Hf4Co7Ge6 [No. 229], W incorporated on the Co sublattice (WCo) (6-fold site), 1-in-14 replacement by LDA → average DOS within approximately ±0.4 eV of the Fermi level 0.493 states/eV per atom